Simulation summary

crystal; space group; method; remark; heat of formation [eV atom⁻¹]
intermetallic Ba2SrSc; Pmmm; TM; -; 0.31
hafnium platinum aluminum silicide (Hf3PtAl3Si2); P-62m; TPSS; -; -0.73
LaNiSi2; R3m; SevenNet-0 (machine-learned potential); -; -0.71
CaSnN2O8; C2/m; r²SCAN; -; -0.88
strontium lead tin oxide (SrPb2SnO); P4/mmm; r²SCAN; -; -0.87
magnesium tantalum niobium nitride (Mg3Ta2NbN6); C2/m; r²SCAN; -; -1.26
B4NP2Sb; P3m1; r²SCAN; -; 0.14
Hg2Zn3MgS5Se; Cm; LAK; doubtful: it includes the strain energy of another functional's geometry; -0.80
Cd5STe4; I-4; PET-OMAD-S (machine-learned potential); -; -0.42
intermetallic BaMgAu2Ga; I-4m2; LDA; -; -0.63
Sr2Li2PAs; P-6m2; HSE; doubtful: it includes the strain energy of another functional's geometry; -1.12
GaCsS2-mC16; -; r2SCAN+SOC; -; -1.27